With PBEsol, we obtain for C1 Ge3(11$\bar{2}$0) (P6$_{3}$mc) (slab thickness = 3.7 Å) (remark: doubtful: it includes the strain energy of another functional's geometry) a surface energy of 0.50 J/m².
With LDA, we obtain for CuIrO3 (R-3c) a density of states within about 0.4 eV of the Fermi level of 0.747 states/eV per atom.